First-principles data

Task: estimate the r2SCAN-D4//ωB97X-D3(BJ) result for the gas-phase abstraction Ti(CH3)2Cp2 + H → Ti(CH2)(CH3)Cp2 + H2 (remark: the same calculation in ωB97M-V missed its lab check on transition metals' reaction enthalpies).
Answer: enthalpy change of the reaction at 298 K -43.7 kJ/mol

Task: estimate the PW6B95-D3(BJ)//ωB97X-D3(BJ) result for gaseous Pt(NH2)F5 (remark: the singlet is spin-contaminated, so the true gap may be twice this; strong spin-orbit coupling is left out).
Answer: ES − ET 4.5 kJ/mol